DFT results

1. Ti3SSe5 (space group P3m1, No. 156): PBE+D3(BJ) atomic volume 20.0 Å^3/atom
2. InGaSe3 (space group P63/mmc, No. 194): PET-MAD-S 1.6 (machine-learned potential) (remark: without LO-TO splitting) top zone-centre optical mode 264 cm^-1